Formula; System; Theory; Remark; Electron capture cross section by direct multiphonon emission at 300 K for the defect in charge state 0 [cm²]
m-hafnium oxide; Te-for-O substitution, on the O site with 3 Hf neighbours at a mean 2.08 Å, net spin 0 μB at charge 0 and 1 μB at charge -1; r²SCAN + one-dimensional multiphonon theory with HSE06 coupling; "from an extrapolated curve; near or past the s-wave limit, so it only shows fast capture; such values missed their lab check badly, and real capture can be far faster"; 4.1e-16